AsSiTa (100) (P4/nmm), 3.5-Å-thick slab by GGA-PBEsol → work function Φ 4.85 eV
HfPtSi₂ (010) (Pmc2₁), 13.6-Å-thick slab by optB88-vdW (remark: doubtful: it includes the strain energy of another functional's geometry) → specific surface energy 2.56 J/m^2
CoCuSn₂ (10-10) (P-3m1), 13.8-Å-thick slab by GGA-PBEsol → specific surface energy 1.24 J/m^2
NiAl4 (I4/m), (001) surface, 7.7 Å film by GGA-PBE (remark: doubtful) → mean density of states in a window of roughly ±0.2 eV centred on EF 0.281 states/eV per atom
rock-salt AgBr (Fm-3m), Se atom occupying a Br lattice site (SeBr), 1/16 substitution by GGA-PBEsol → a 5.674 angstrom, average distance from the dopant site to its 6 nearest neighbors 2.629 angstrom, relative change in mean atomic volume 0.012 %
WC-type TaC (P-6m2), (11-20) surface, 10.6 Å film by RPBE (remark: doubtful: it includes the strain energy of another functional's geometry) → specific surface energy 2.57 J/m^2 [measured: TaC (phase not stated): mean surface energy 1.29 J/m² (1373 K)]
NiSi₂Ti (100) (Pmn2₁), 5.7-Å-thick slab by RPBE (remark: doubtful: it includes the strain energy of another functional's geometry) → specific surface energy 1.17 J/m^2
ordered AlAs₀.₅Sb₀.₅ (11-20) (R3m), 8.5-Å-thick slab by HSE06@PBE → calculated band gap Eg 1.50 eV
L12 FeNi₃ (111), 8.1-Å-thick slab by GGA-PBEsol → net magnetic moment μ 1.21 μB/atom
Ba₂Cu₂LaO₈Ta (P4/mmm), Ag atom occupying a Cu lattice site (AgCu), 1/4 substitution by GGA-PBEsol → a 3.988 angstrom, c lattice constant 11.95 angstrom, average distance from the dopant site to its 4 nearest neighbors 2.104 angstrom, relative change in mean atomic volume 1.939 %
TaMoN2 (P-3m1) by PET-OMat-S (machine-learned potential) → formation enthalpy -0.72 eV/atom
ordered W₀.₅Mo₀.₅Te₂ (Cm), two-dimensional (2D) nanosheet, 2 layers thick by rVV10 (remark: doubtful) → IP 4.93 eV